crystal & case & functional & remark & result \\
\hline
bare β-Si3N4(10-10) & etch step ClF3(g) → ClF2 (on 2 N) + F (on 1 Si), with the surface's N-Si and N-Si parted (ClF3 breaking its Cl-F bond), 1.32 nm² cell & r²SCAN+rVV10 & - & ΔZPE of reaction, from isolated reactants to product 0.04 eV \\
amorphous HfSiO4 & reaction Si-O + HCl → Si-Cl + H-O of one molecule with one Si-O bond, at one 1.65 Å bond picked as typical, with the attacked Si bonded to 4 O, and the leaving O to 1 Si and 2 Hf at angles of 95° and 127° to the bond & r²SCAN+rVV10 & a learned potential made the glass; other bonds change too; the molecule splits at another bond first & ΔZPE of reaction (vs. free molecule + bare glass) 0.16 eV \\
Si(100)-(2×1) surface with every surface dimer terminated by one Cl per atom & etch step (*Si)SiCl3 + *Si-Cl → *Si-*Si + SiCl4(g), where the two that stay were already bonded before the step (SiCl4 leaving, with a neighbour's Cl; once the site has reacted with 2 Cl2; Ge in place of one of the site's Si neighbours), surface area of 1.18 nm² per cell & r²SCAN+rVV10 & a ligand bridges two atoms, which the equation doesn't show; includes the strain of a crowded layer; other bonds change too & zero-point correction to the reaction energy to the separated products -0.03 eV \\
a-Ta$_2$O$_5$ with 4.7 OH/nm² & reaction O-Zr(C5H5)(NMe2)2* + H2O → O-Zr(C5H5)(NMe2)(OH)* + HNMe2 (co-reactant's ligand exchange; following O-H* + ZrCp(NMe2)3 → O-Zr(C5H5)(NMe2)2* + HNMe2; the grafted Zr is bonded to one O of the surface; one surface proton has also moved), A = 1.27 nm² per surface cell & r²SCAN+rVV10 & one patch of a glass that a learned potential made; other bonds change too; the starting surface has a lower form & ZPE correction to the reaction energy, separated reactants → separated products 0.10 eV \\